Computed values

* C8Si7Zr in P3m1: PET-OMat-S (machine-learned potential) (remark: doubtful: the cell and its end members may not have kept one structure) mixing energy relative to SiC and ZrC in the P63mc structure 164.4 meV/atom